Simulation summary

a shorted capacitor of polar (Pca21) HfO2 (001) between W(110) electrodes (8 cation planes thick, bcc W strained to fit the film, abrupt single-domain model, polarization counted from cubic fluorite, with 1/2 O removed and 1/2 N added for each outermost cation at its top interface, polarized away from the top interface, at the interface that the polarization points toward) was studied in r2SCAN+rVV10 (remark: not checked against measurements), where its interfacial O–W contact density (O in the film, W in the electrode) equals 8.9 per nm², its shortest O(film)–W(electrode) distance equals 2.02 angstrom, its mean separation of film O and electrode W atoms in contact across the interface equals 2.11 angstrom, its interfacial Hf–W contact density (Hf in the film, W in the electrode) equals 30.6 per nm², its shortest Hf(film)–W(electrode) distance equals 2.82 angstrom and its mean separation of film Hf and electrode W atoms in contact across the interface equals 3.27 angstrom.